DFT results

Crystal  System  Method  Remark  Mean Bader charge of H2O bound to no cations (at the surface) [e]
free-standing (010) slab of polar orthorhombic (Pca21) ZrO2 with 6 cation layers  polar axis along c, 4 H2O adsorbed on each surface per 27 Å² cell  r²SCAN+rVV10  not checked against measurements  0.00